* tetragonal Sn2PbSSeTe [I4mm]: r²SCAN lattice constant a 4.339 Å, unit-cell edge length c 18.69 Å, theoretical density 6.449 g/cc, avg. NN distance r_NN 2.852 Å
* trigonal Co2Al2Si [P-3m1]: r²SCAN lattice constant a 3.861 Å, unit-cell edge length c 4.906 Å, theoretical density 5.242 g/cc, avg. NN distance r_NN 2.367 Å